Calculated properties

crystal  space group  case  method  plasma frequency of the Drude term [eV]
WRu3  P63/mmc  -  r2SCAN, from the optical spectrum  5.72
Ir2HfSi  Pnma  -  r2SCAN, from the optical spectrum  2.81
Pr2SbO2  I4/mmm  wavelength: 555, thickness: 200  PBEsol, from the optical spectrum  4.13
Ta4GeB  P4/mcc  -  r2SCAN, from the optical spectrum  3.79